Calculated properties

DFT (r2SCAN) run on In2La5Si (space group Pbam, #55) finished: single-crystal elastic constant C44 = 28.8 GPa, single-crystal elastic constant C55 = 28.5 GPa, single-crystal elastic constant C66 = 15.2 GPa